Calculated properties

DFT (r2SCAN) predicts that an In atom (bonded to 5 O; 3.90 Å from the defect) at an O vacancy (charge 0; the missing O was bonded to 2 In and 1 Ga; nearest metals In at 1.7 Å, Ga at 1.9 Å, In at 2.4 Å, In at 3.4 Å and In at 3.4 Å) in amorphous InGaO_x (In/Ga = 2/1) (remark: not checked against measurements; a learned potential made the glass; it may ionize in a larger cell; with the core hole its sign may differ) has an initial-state In 1s binding-energy shift (relative to its element's mean in the defect-free film) of 0.34 eV and an initial-state In 1s binding-energy shift (relative to the same atom without the defect) of 0.01 eV.
DFT (PBEsol) predicts that La-V co-doped m-ZrO2 (P21/c), 3.12 cat% La and 3.12 cat% V (fully relaxed, single Zr30LaVO64 SQS) (remark: not checked against measurements) has an energy relative to the polar Pca21 phase of -37.9 meV per formula unit.
HSE06 on r²SCAN geometries gives Re-doped InGaZnO4 (R3m, 11.1% of Zn sites substituted, 1.4×10²¹ cm⁻³) (crystal with Ga and Zn in separate layers, ordered array of neutral dopants, lattice fixed at undoped r2SCAN, site symmetry 1, no SOC) (remark: not checked against measurements) a calculated band gap of the undoped host of 2.995 eV.
hybrid DFT (HSE06) predicts that a pair made of a lanthanum vacancy and silicon substituting for aluminum in rhombohedral perovskite lanthanum aluminum oxide (lowest formation energy configuration for each q) (remark: rough, as the host's stress is far from linear; the supercell may bias an open shell's anisotropy; not checked against measurements) has a slope of the formation energy with tensile biaxial strain in the (001) plane (charge -1, Fermi level at the valence band top) of 165 meV/%, a slope of the formation energy with tensile strain under uniaxial stress along [100] (charge -1, Fermi level at the valence band top, minimum over orientations) of -20 meV/% and a slope of the formation energy with tensile strain under uniaxial stress along [100] (charge -1, Fermi level at the valence band top, maximum over orientations) of 69 meV/%.
binary-encounter-Bethe (BEB) theory on G0W0 levels//ωB97X-D3(BJ) gives gaseous ZnH(NHtBu) (name: (tert-butylamido)hydridozinc) (remark: not checked against measurements) a total electron-impact ionization cross section at 10 eV of 0.282 Å², a total electron-impact ionization cross section at 12 eV of 0.737 Å², a total electron-impact ionization cross section at 15 eV of 2.50 Å², a total electron-impact ionization cross section at 20 eV of 6.23 Å², a total electron-impact ionization cross section at 30 eV of 11.6 Å² and a total electron-impact ionization cross section at 50 eV of 16.2 Å².
DD-PBE0 on HSE06 geometries gives a pair made of zirconium substituting for aluminum and hafnium substituting for aluminum in corundum (aluminium oxide) (charge +1, spin 1/2, about C3 symmetry, nucleus: Hf with 6 O at 2.00 to 2.13 Å, part of the defect, 2.75 Å from the atom with the most spin) (remark: hardly checked against measurements for such a metal; the orbital term is left out, and may be large; the isotropic part lacks core polarization) an isotropic ¹⁷⁷Hf hyperfine coupling a of 2.29 MHz and an axial ¹⁷⁷Hf hyperfine coupling b (A∥ = a + 2b) of 3.95 MHz.
transition-state theory on RPBE with PBEsol's prefactor gives a single Cu adatom on Ru(0001) with Bi in a quarter of its top layer (remark: not checked against measurements; the clean slab's structure differs between functionals; the added element's arrangement is assumed; the prefactor is assumed, and may be tenfold off) a rate per path of exchange with a surface atom (25 °C) of 64 s⁻¹, a rate per path of exchange with a surface atom (100 °C) of 9700 s⁻¹, a rate per path of exchange with a surface atom (250 °C) of 2.9e+06 s⁻¹ and a rate per path of exchange with a surface atom (400 °C) of 6.9e+07 s⁻¹.
RPBE on r²SCAN geometries predicts that yttrium substituting for silicon in IrSi (iridium monosilicide) (Pnma, orthorhombic) (rich limits from the elemental reference phases or the onset of spontaneous vacancy formation, neglecting secondary compound phases) (remark: not checked against measurements) has a solution energy (Ir-rich, Y from bulk Y) of 0.32 eV and a solution energy (Si-rich, Y from bulk Y) of 1.65 eV.
DD-r²SCAN predicts that a pair made of carbon at an interstitial site and a substitutional platinum dopant in diamond cubic silicon (Fd-3m, cubic) (M_tot = 0 μ_B at q = 0, M_tot = 1 μ_B at q = -1, metastable state at q = -1) (remark: the same atoms are lower as another defect; the spin is unsure) has a transition level above valence band (0/-1) of 0.70 eV and a transition level below conduction band (0/-1) of 0.45 eV.
hybrid DFT (HSE06) gives rhodium substituting for titanium in tetragonal strontium titanium oxide (N↑ − N↓ equivalent to 2 μB at q = +1 and 1 μB at q = 0) (remark: depends on the cell's size; may include a distortion of the host itself; such energies were too low in their lab check) a vertical emission energy if radiative (electron capture at charge +1) of 1.51 eV, a vertical photoionization energy (electron release from charge 0) of 3.24 eV, a vertical emission energy if radiative (hole capture at charge 0) of 0.11 eV and a vertical photoionization energy (hole release from charge +1) of 1.84 eV.
rev-vdW-DF2//r²SCAN+rVV10 predicts that the reaction 1/2 Cl2(g) → Cl(surface) on palladium (111) surface, bare before adsorption, with 5.1 × 10¹⁴ Cl atoms/cm² adsorbed (periodic surface cell, 0.79 nm² in area) (remark: r2SCAN+rVV10 missed its lab check; its electronic state is in doubt; r2SCAN+rVV10's magnetism here may be an artefact) has a mean reaction energy (from zero up to this coverage) of -1.78 eV and a mean reaction energy (from 3.8 per nm² up to this coverage) of -1.70 eV.
PW6B95-D3(BJ)//ωB97X-D3(BJ) predicts that the oxidative addition reaction Rh(Me-amd)(CO)(g) + GeH4(g) → RhH(Me-amd)(GeH3)(CO)(g) (Me-amd: N,N'-dimethylacetamidinate) (remark: the same calculation in ωB97M-V missed its lab check on transition metals' reaction enthalpies) has a reaction enthalpy at 298 K of -144.3 kJ/mol.
HSE06-D3(BJ)//r²SCAN+rVV10 predicts that the reaction In(N2H4)2* + 3 F* → In vacancy + InF3(N2H4)2(g) at a top In atom (originally bonded to 3 O and 3 F) on fluorinated bixbyite In2O3(111), with 3.4 F per nm² (1.78 nm² cell) (remark: not checked against measurements; a state may be metastable) has a desorption energy of the etch product of 4.02 eV.
DFT (r2SCAN) predicts that a Zn atom (bonded to 5 O; 3.51 Å from the defect) at interstitial H (charge +1; as a hydroxyl; nearest metals In at 2.5 Å, Ga at 2.5 Å, In at 2.6 Å, In at 2.7 Å and Zn at 2.8 Å) in amorphous In-Ga-Zn oxide (In:Ga:Zn = 3:1:2) (remark: not checked against measurements; a learned potential made the glass; without the cell's charged background, about 0.2 eV higher per unit of positive charge; with the core hole its sign may differ) has an initial-state Zn 1s binding-energy shift (relative to its element's mean in the defect-free film) of -0.06 eV and an initial-state Zn 1s binding-energy shift (relative to the same atom without the defect) of 0.08 eV.
r²SCAN on r²SCAN+rVV10 geometries predicts that a C atom (bonded to H and 2 C, and to Mo of the surface) of intact adsorbed HfCp(NMe2)3 on pristine molybdenum (110) substrate (adsorbate coverage of 0.89 per nm²) (remark: partly dissociated, with a bond stretched by over 18%) has a Bader charge of C (ground state) of -0.30 e, a Bader charge of C (with the core hole, counting its charge) of -1.17 e and an adsorbate's gain of Bader electrons with the core hole (which overstates the charge transfer) of 0.86.
RPBE//r²SCAN+rVV10 gives the reaction HCl(g) → HCl(surface, split or whole) on initially bare Ge(100), with buckled dimers (p(2×2)), after adsorbing 6.3 HCl per nm² (1.28 nm² cell) (remark: r2SCAN+rVV10 missed its lab check on metals; a rebuilt layer, which a real surface needn't reach) a mean reaction energy (from zero up to this coverage) of -0.66 eV and a mean reaction energy (from 4.7 per nm² up to this coverage) of -0.23 eV.
r²SCAN+rVV10 predicts that an N atom (bonded to 2 C and Hf, and to Hf of the surface; one of 2 alike) of intact adsorbed HfCp(NMe2)3 on monoclinic HfO2 with a fluorinated (001) face carrying bridging fluorine at an areal density of 7.6 nm⁻² (adsorbate coverage of 0.95 per nm²) (remark: one of several forms of this termination; the surface is metastable, as it has a lower form) has a bond length N-C of 1.47 Å, a bond length N-Hf of 2.41 Å, a bond length N-Hf (to the surface) of 2.23 Å and a height above the adsorbate-free surface's top heavy atom of 1.2 Å.
PBEsol on r²SCAN geometries predicts that copper diffusion by exchange with a vacancy in RhSi (rhodium silicide) (Pnma, orthorhombic) (substitutional on the Rh site, paired with a Rh vacancy, b < a < c setting) (remark: the same calculation in r2SCAN missed its lab check; an upper bound) has an activation energy of diffusion at a fixed vacancy concentration of 2.63 eV.
ωB97M-V/SMD//B3LYP-D4 predicts that the fourth transition state in the aqueous oxidation of the Ge-Si bond of GeH2F-SiH3 (a cluster model of SiGe) by HO2⁻ (3 further explicit waters, etchant at 1 mol/L, multistep oxidation; at this point: Ge-O forms and O-O breaks) has a Ge-Si Wiberg bond order (bond to the leaving group) of 0.20, an intrinsic atomic orbital charge on the central Ge of 0.22 e, an intrinsic atomic orbital charge on the leaving Si of 0.93 e and a Ge-O Wiberg bond order (forming bond) of 0.06.
DFT (PBEsol) predicts that the band of the symmetric Zn-C stretch of CH3 bonded to two Zn (one mode per cell) at the reacting site after the step AlMe2* → AlMe* + Me* (earlier: AlMe3 monomer dissociates at its bond to Me) on bare amorphous InGaZnO4 (computational cell 1.2 nm² in area) (remark: such values missed their lab check in r2SCAN+rVV10; one small patch, and a learned potential made the glass; the product may have lower forms) has a harmonic wavenumber of 458 cm-1.
ωB97X-D3(BJ) gives the transition state of the gas-phase protolysis RuCp2 + CH3CH2OH → Ru(CH3CH2O)Cp + CpH (via the spin-singlet route) a H-C distance (forming bond) of 1.29 Å and a H-C Mayer bond order (forming bond) of 0.59.
transition-state theory on rev-vdW-DF2//r²SCAN+rVV10 predicts that the reaction O-H* + TiBr4 → O-TiBr3* + HBr (first ligand exchange) on hydroxylated anatase TiO2(001), OH_t density = 4.7 nm⁻² (t = terminal) (slab model with a 1.28 nm² lateral cell) (remark: r2SCAN+rVV10 missed its lab check on barriers; a lower path may exist) has a log10 of the rate of crossing the barrier in s⁻¹ (from the gas at 1 Torr, per free site, 100 °C) of -1.5, a log10 of the rate of crossing the barrier in s⁻¹ (from the gas at 1 Torr, per free site, 200 °C) of -1.1, a log10 of the rate of crossing the barrier in s⁻¹ (from the gas at 1 Torr, per free site, 300 °C) of -0.8 and a log10 of the rate of crossing the barrier in s⁻¹ (from the gas at 1 Torr, per free site, 400 °C) of -0.6.
optB88-vdW//rev-vdW-DF2 gives the reaction Al(CH3CH(CH2)CH3)2(Me-amd)* → Al(CH3CH(CH2)CH3)2* + Me-amd* on Al/Cu-terminated θ-CuAl2(101) (Me-amd: N,N'-dimethylacetamidinate) (remark: this method puts whole depositions too far uphill) a reaction energy (each species adsorbed separately) of 0.08 eV.
r²SCAN on HSE06 geometries gives Re on Si's site in β-Si3N4 (P63/m) (charge +1, spin 1, about Cs symmetry, nucleus: Si with 4 N at 1.71 to 1.75 Å, 3.15 Å from the atom with the most spin) (remark: the isotropic part lacks core polarization) an isotropic ²⁹Si hyperfine coupling a of -10.9 MHz and an axial ²⁹Si hyperfine coupling b (A∥ = a + 2b) of -1.27 MHz.